Computed values

compound, space group, system, theory, result
CsTi₂OTe₂, P4/mmm, "double counting: fixed, kelvin: 600", "PBEsol+DMFT at 600 K with no U on the anions and a fixed double counting, paramagnetic", energy gap from paramagnetic DMFT 0.0 eV; DFT+DMFT mass enhancement factor 1.6; coefficient of the T-linear electronic heat capacity per formula unit in DMFT 11.3 mJ/(mol K²); largest persistent on-site moment along one axis in the paramagnetic DMFT solution 0.4 μ_B; maximum instantaneous local moment along a single axis (DMFT) 1.61 μ_B
Ca2MnGe2, Cmcm, "double counting: fixed, kelvin: 600", "PBEsol+DMFT at 600 K with a fixed double counting, paramagnetic", energy gap from paramagnetic DMFT 0.0 eV; largest persistent on-site moment along one axis in the paramagnetic DMFT solution 3.5 μ_B; maximum instantaneous local moment along a single axis (DMFT) 3.63 μ_B
La2Co, P-3m1, "double counting: fixed, kelvin: 600", "PBEsol+DMFT at 600 K with a fixed double counting, paramagnetic", energy gap from paramagnetic DMFT 0.0 eV; DFT+DMFT mass enhancement factor 1.3; coefficient of the T-linear electronic heat capacity per formula unit in DMFT 18.5 mJ/(mol K²); largest persistent on-site moment along one axis in the paramagnetic DMFT solution 0.4 μ_B; maximum instantaneous local moment along a single axis (DMFT) 1.52 μ_B